At the HSEsol+SOC level, Al6Cu3Sr2(10-10) surface (P-62m) (13.4 Å film) (remark: doubtful: it includes the strain energy of another functional's geometry) shows a surface energy of 0.91 J/m². At the BEEF-vdW level, CuAgYLa(110) surface (P4mm) (10.0 Å film) (remark: doubtful: it includes the strain energy of another functional's geometry) shows a surface energy of 0.92 J/m².